{"compound": "bare Si(100), with buckled dimers (p(2×2)) versus amorphous Si3N4 with 4.3 NH2 and 4.3 NH per nm²", "system": "initial uptake of (tert-butyl)phosphine with no inhibitor, precursor at 10 Pa", "method": "transition-state theory on optB88-vdW//r²SCAN+rVV10 (no better than guessing on published processes)", "remark": "r2SCAN+rVV10 missed its lab check on sticking probabilities; first steps on ideal surfaces, not a film's selectivity; one patch of a glass that a learned potential made; the limits are for a further step that takes 1 s or no time; the slab has a lower form; this approach missed its lab check on selectivity; uptake on bare Si may be too low", "lower limit of the log10 uptake rate ratio (bare Si/Si₃N₄) at 400 °C": 12.3, "lower limit of the log10 uptake rate ratio (bare Si/Si₃N₄) at 500 °C": 9.9, "lower limit of the log10 uptake rate ratio (bare Si/Si₃N₄) at 600 °C": 8.8, "upper limit of the log10 uptake rate ratio, bare Si vs. Si₃N₄, at 400 °C": 17.5, "upper limit of the log10 uptake rate ratio, bare Si vs. Si₃N₄, at 500 °C": 15.9, "upper limit of the log10 uptake rate ratio, bare Si vs. Si₃N₄, at 600 °C": 14.7}